Calculated properties

cubic YHF (F-43m, no. 216) / SevenNet-0 (machine-learned potential) / V/N 13.9 Å^3/atom
orthorhombic Ni9PdFeMn (Amm2, no. 38) / DFT-PBEsol / density 9.383 g cm⁻³ / nearest-neighbor distance averaged over all atoms 2.457 Å / cell length a 3.513 Å / length of lattice vector b 5.000 Å / c-axis length 15.02 Å / mean bond length between the Pd site and its 12 nearest neighbours 2.528 Å
Ba5P4 (Pnma), -0.8% uniaxial strain along [001] / DFT-PBE / directional harmonic mean hole mass ⟨1/mh*⟩⁻¹ 0.612 m₀
BiSbTe3, 2D slab / DFT-PBE / CBM depth below vacuum 4.46 eV